Compound  Functional  Shortest bond from adsorbate C to surface Rh [Å]  Longest C-N bond length within the adsorbate [Å]  C-C bond length within the adsorbate [Å]  C-H bond length within the adsorbate [Å]
CH3CNC on the (111) surface of rhodium  rev-vdW-DF2  1.99  1.35  1.49  1.10